Calculated properties

RPBE//rev-vdW-DF2 predicts that the reaction CH3NC(CH3)NCH* + O* → CH3NC(CH3)NC* + OH* on the Ru(0001) surface has an Ea relative to separately adsorbed reactants of 1.71 eV.
optB88-vdW//rev-vdW-DF2 predicts that the reaction HI* + Br* → HBr* + I* on Mo(110) precovered with 6.2 I per nm² (1.12 nm² cell) (remark: the same calculation in rev-vdW-DF2 missed its lab check on clean surfaces' barriers; only an estimate, as no saddle converged) has an Ea relative to separately adsorbed reactants of 1.65 eV, a reverse reaction barrier with respect to separately adsorbed products of 1.69 eV and an ETS(covered) − ETS(clean), both relative to the gas phase of 2.66 eV.